First-principles data

Task: estimate the PET-OMat-S (machine-learned potential) result for Ag2B2SeTe3 (C2) (+3% biaxial strain in the (001) plane).
Answer: E(ε) − E(0) 9.308 meV/atom and ⟨σ∥⟩ (tension positive) 2.173 GPa

Q: What does Stillinger-Weber (force field) give for Hg4CdSeTe4 (R3m) (+1.2% shear strain between [11-20] and [0001])?
A: The E(ε) − E(0) is 0.211 meV/atom and the shear stress τ is 0.177 GPa.

Task: estimate the PET-MAD-S 1.6+D3(BJ) (machine-learned potential) result for ZrSn2S3Se3 (P3m1) (+1.5% uniaxial strain along [11-20], other dimensions held).
Answer: E(ε) − E(0) 1.869 meV/atom and applied uniaxial stress (σ > 0 for tension) 1.678 GPa

Task: estimate the PET-OMAD-S+D3(BJ) (machine-learned potential) result for 3R-WS2 (+2.4% uniaxial strain along [1-100], other dimensions held).
Answer: E(ε) − E(0) 7.304 meV/atom and applied uniaxial stress (σ > 0 for tension) 5.946 GPa

Q: What does vdW-DF3-opt1 give for wolframite InTaO4 (+1% biaxial strain in the (001) plane)?
A: The E(ε) − E(0) is 1.835 meV/atom and the ⟨σ∥⟩ (tension positive) is 2.777 GPa.

Q: What does GGA-PBEsol give for tetragonal Ag2ScInS4 (I-4, No. 82) (+2.4% shear strain between [001] and [100])?
A: The E(ε) − E(0) is 0.643 meV/atom and the shear stress τ is 0.367 GPa.

Q: What does SevenNet-l3i5+D3(BJ) (machine-learned potential) give for Ga2SeS (R3m) (+0.5% uniaxial strain along [1-100])?
A: The E(ε) − E(0) is 0.131 meV/atom and the applied uniaxial stress (σ > 0 for tension) is 0.367 GPa.

Q: What does GGA-PBEsol give for tetragonal In2Ga2BAs5 (I-4m2, No. 119) (+3% uniaxial strain along [110])?
A: The E(ε) − E(0) is 4.250 meV/atom and the applied uniaxial stress (σ > 0 for tension) is 2.087 GPa.

Task: estimate the GGA-PBEsol result for chalcopyrite MgSiP2 (I-42d, No. 122) (-0.75% uniaxial strain along [001]).
Answer: E(ε) − E(0) 0.110 meV/atom and applied uniaxial stress (σ > 0 for tension) -0.220 GPa

Q: What does GGA-PBEsol give for monoclinic Ba2CN2Br2 (C2/m, No. 12) (-0.5% biaxial strain in the (001) plane)?
A: The E(ε) − E(0) is 0.176 meV/atom and the ⟨σ∥⟩ (tension positive) is -0.221 GPa.

Task: estimate the rVV10 result for orthorhombic HgSnSe (Cmme, No. 67) (+2% biaxial strain in the (001) plane, other dimensions held) (remark: doubtful).
Answer: E(ε) − E(0) 6.570 meV/atom

Task: estimate the PET-OMat-S (machine-learned potential) result for Ir5RhSi4 (C2/m) (+3.6% biaxial strain in the (001) plane).
Answer: E(ε) − E(0) 54.84 meV/atom and ⟨σ∥⟩ (tension positive) 15.74 GPa

Q: What does MACE-MPA-0 (machine-learned potential) give for monoclinic NaAuBaTeSe (P2, No. 3) (-2.4% uniaxial strain along [010])?
A: The E(ε) − E(0) is 1.210 meV/atom and the applied uniaxial stress (σ > 0 for tension) is -0.483 GPa.

Task: estimate the r²SCAN result for monoclinic Y2O3 (+2.25% uniaxial strain along [100], other dimensions held).
Answer: E(ε) − E(0) 4.265 meV/atom and applied uniaxial stress (σ > 0 for tension) 4.331 GPa

Q: What does PET-OMat-S (machine-learned potential) give for Sr3CaO4 (Pm-3m) (+1% uniaxial strain along [001])?
A: The E(ε) − E(0) is 0.696 meV/atom and the applied uniaxial stress (σ > 0 for tension) is 1.342 GPa.

Task: estimate the r2SCAN+rVV10 result for trigonal SrPbTeO6 (P312, No. 149) (+1.5% shear strain between [0001] and [11-20]).
Answer: E(ε) − E(0) 0.430 meV/atom and shear stress τ 0.605 GPa

Q: What does HSE03 give for orthorhombic TiAg (Pmma, No. 51) (+1.2% biaxial strain in the (010) plane) (remark: doubtful)?
A: The E(ε) − E(0) is 2.751 meV/atom.

Task: estimate the PET-OMAD-S (machine-learned potential) result for tetragonal AgCd2GaTe4 (I-42m, No. 121) (-0.5% biaxial strain in the (001) plane).
Answer: E(ε) − E(0) 0.235 meV/atom and ⟨σ∥⟩ (tension positive) -0.237 GPa

Task: estimate the PET-OMat-S (machine-learned potential) result for monoclinic Ba4PI4Br (C2/m, No. 12) (+1.6% biaxial strain in the (100) plane, other dimensions held).
Answer: E(ε) − E(0) 2.369 meV/atom and ⟨σ∥⟩ (tension positive) 0.476 GPa

Q: What does AM05 give for tetragonal NiCuSn4 (P4/mmm, No. 123) (+3.6% shear strain between [110] and [001]) (remark: doubtful)?
A: The E(ε) − E(0) is 2.348 meV/atom.

Task: estimate the PET-MAD-S 1.6 (machine-learned potential) result for rhombohedral Sn2GeSi2 (R-3m, No. 166) (+1.6% biaxial strain in the (0001) plane, other dimensions held).
Answer: E(ε) − E(0) 5.392 meV/atom and ⟨σ∥⟩ (tension positive) 2.004 GPa

Task: estimate the GGA-PBEsol result for beta-HfMo2O8 (C2/c, No. 15) (+3% uniaxial strain along [100], other dimensions held).
Answer: E(ε) − E(0) 6.793 meV/atom and applied uniaxial stress (σ > 0 for tension) 5.518 GPa

Q: What does PET-OMat-S (machine-learned potential) give for Fe6Al3VSi2 (Cmmm) (+1.6% uniaxial strain along [001])?
A: The E(ε) − E(0) is 2.469 meV/atom and the applied uniaxial stress (σ > 0 for tension) is 4.394 GPa.

Task: estimate the GGA-PBEsol result for M'-LuTaO4 (+1.2% biaxial strain in the (100) plane).
Answer: E(ε) − E(0) 2.689 meV/atom and ⟨σ∥⟩ (tension positive) 2.927 GPa

Task: estimate the vdW-DF-cx result for orthorhombic AlNbO4 (Pnc2, No. 30) (+0.8% uniaxial strain along [100]).
Answer: E(ε) − E(0) 0.561 meV/atom and applied uniaxial stress (σ > 0 for tension) 2.462 GPa

Q: What does rev-vdW-DF2 give for 2H-MoTe2 (+0.5% uniaxial strain along [11-20])?
A: The E(ε) − E(0) is 0.202 meV/atom and the applied uniaxial stress (σ > 0 for tension) is 0.549 GPa.

Task: estimate the optB88-vdW result for SnTe (R-3m) (-0.75% biaxial strain in the (0001) plane).
Answer: E(ε) − E(0) 0.744 meV/atom and ⟨σ∥⟩ (tension positive) -0.442 GPa

Task: estimate the r²SCAN result for monoclinic Zn3SSeTe (Cm, No. 8) (+2.25% shear strain between [001] and [010]).
Answer: E(ε) − E(0) 1.505 meV/atom and shear stress τ 0.916 GPa

Task: estimate the GFN1-xTB (tight binding) result for trigonal GaAl3As3Sb (P3m1, No. 156) (+2.4% biaxial strain in the (0001) plane, other dimensions held).
Answer: E(ε) − E(0) 11.70 meV/atom and ⟨σ∥⟩ (tension positive) 3.169 GPa

Task: estimate the PET-OMat-S (machine-learned potential) result for SnSiGe2 (P3m1) (+4.5% uniaxial strain along [1-100]).
Answer: E(ε) − E(0) 13.67 meV/atom and applied uniaxial stress (σ > 0 for tension) 3.786 GPa

Q: What does GGA-PBEsol give for rhombohedral KBe2BO3F2 (R32, No. 155) (-1.5% biaxial strain in the (10-10) plane)?
A: The E(ε) − E(0) is 2.178 meV/atom and the ⟨σ∥⟩ (tension positive) is -1.980 GPa.

Q: What does r2SCAN+rVV10 give for rhombohedral HfSnPtSe6 (R3, No. 146) (+1.2% biaxial strain in the (0001) plane)?
A: The E(ε) − E(0) is 2.645 meV/atom and the ⟨σ∥⟩ (tension positive) is 1.402 GPa.